DFT results

At the r2SCAN level, Li2YIn (space group No. 225) shows a decomposition energy ΔEd (compound minus competing phases) of -30 meV per atom and a DOS at EF of 0.22 per eV per atom.
According to r²SCAN+rVV10, Tl3PO4 (space group No. 44) has a calculated VBM–CBM gap of 2.5 eV.
When TaS (phase not stated) is measured, the density is 9.2 g/cm³. At the r2SCAN level, TaS (space group No. 187) shows a crystallographic density Dx of 11.53 g/cm³, a decomposition energy ΔEd (compound minus competing phases) of 240 meV per atom, a cohesive energy per atom of 6.26 eV atom⁻¹ and a DOS at EF of 0.58 per eV per atom.
According to r2SCAN, K3AuHgC16 (space group No. 187) has a net spin moment of 0.0 μ_B/atom.
At the r2SCAN level, Cs2MgHgBr6 (space group No. 225) shows a net spin moment of 0.0 μ_B/atom.
According to r2SCAN, SrRh2Ge2 (space group I4/mmm) has a crystallographic density Dx of 7.64 g/cm³, a decomposition energy ΔEd (compound minus competing phases) of -110 meV per atom, a cohesive energy per atom of 4.94 eV atom⁻¹ and a DOS at EF of 0.27 per eV per atom.
At the r2SCAN level, α-PbO2-type ZnF2 shows a r2SCAN anisotropy ratio (max/min) of the lattice thermal conductivity κL at 300 K of 1.2, a κ_lat along the lowest-conductivity axis (T = 300 K, r²SCAN) of 4.89 W/(m·K), a mean fractional phonon linewidth at T = 300 K from r²SCAN Boltzmann transport calculations of 3.2 %, a lattice contribution to the thermal conductivity at 300 K, maximized over direction (Boltzmann equation, r2SCAN functional) of 5.69 W/(m·K), a Λ50 at 300 K (phonon BTE, r2SCAN) of 15.1 nm and an isotropic average of the lattice thermal conductivity tensor at 300 K without isotopic disorder (phonon Boltzmann equation, r2SCAN meta-GGA) of 5.20 W/(m·K).
At the r²SCAN, from the optical spectrum level, CaAlSi (space group P63/mmc) shows an intraband plasma energy ħω_p of 4.30 eV.
According to r2SCAN, InTa3Se6 (space group No. 189) has an E_form of -0.9 eV atom⁻¹.
According to PBEsol, harmonic, KNa3Cl4 (space group Pm-3m) has a lowest zone-centre optic phonon wavenumber calculated with PBEsol (negative when imaginary) of 63 cm^-1, a highest zone-centre vibrational frequency in PBEsol neglecting LO–TO splitting of 236 cm^-1, a lowest phonon frequency at cell-doubling q-points (PBEsol, negative if imaginary) of 48 cm^-1, a PBEsol frequency of the most unstable phonon mode (negative, or 0 if no mode is unstable) of 0 cm^-1, a maximum phonon frequency (PBEsol) of 259 cm^-1 and a ⟨ωph⟩ from PBEsol of 126 cm^-1.
At the r2SCAN level, orthorhombic KH2PO4 shows a hydrostatic piezoelectric charge coefficient of 1.2 pC/N, a minimum principal strain per unit electric field along the polar axis of -1.7 pC/N, a maximum shear-mode piezoelectric charge coefficient of 2.9 pC/N and a max. thickness-shear k² of 0.5 %.
At the r2SCAN level, Sn12As2P7 (space group No. 164) shows an E_form of 0.0 eV atom⁻¹.
At the PBEsol level, Li2CdGe (space group F-43m) shows a calculated VBM–CBM gap of 0.0 eV.
According to HSE06, CsRbK2(O2)2 (space group No. 164) has a calculated VBM–CBM gap of 3.3 eV.
At the r2SCAN level, NaRaCoH6 (space group No. 216) shows an E_form of -0.4 eV atom⁻¹.
At the r2SCAN level, Ba2Sr3Ge3 (space group No. 108) shows an E_form of -0.7 eV atom⁻¹.
According to r2SCAN, LaSnH (space group No. 129) has a net spin moment of 0.0 μ_B/atom.
At the LDA level, Zr3Pt (space group No. 223) shows an E_form of -0.6 eV atom⁻¹.
At the r2SCAN level, ThAu2P2 (space group P-3m1) shows a crystallographic density Dx of 10.96 g/cm³, a decomposition energy ΔEd (compound minus competing phases) of 56 meV per atom and a cohesive energy per atom of 4.66 eV atom⁻¹.
According to evGW0 from r²SCAN, Zn6SnO8 (space group Fm-3m) has a minimum direct band gap (evGW0) of 3.56 eV.
At the HSE06+D3 level, HfZrSe6 (space group Pm) shows a calculated minimum direct energy gap of 1.06 eV, a calculated band gap with SOC of 0.59 eV, a crystallographic density Dx of 6.90 g/cm³ and a decomposition energy ΔEd (compound minus competing phases) of 0 meV per atom.
According to G₀W₀@r²SCAN, double perovskite Ba2MgTeO6 has a minimum direct gap from r²SCAN-based G₀W₀ of 4.74 eV and a direct QP gap minus fundamental QP gap (G_0W_0 from r2SCAN) of 0.00 eV.
According to r2SCAN, orthorhombic perovskite ErAlO3 (remark: without LO-TO splitting) has a highest-frequency Γ mode without LO–TO splitting of 738 cm^-1.
Experimentally, V2O5 (Pmmn) has a thermal conductivity of 4.4 W/(m K) (298 K). At the Slack's formula on r²SCAN+rVV10's elastic constants level, V2O5 (space group No. 12) shows a κ_lat at 300 K from Slack's equation of 2.0 W/(m·K).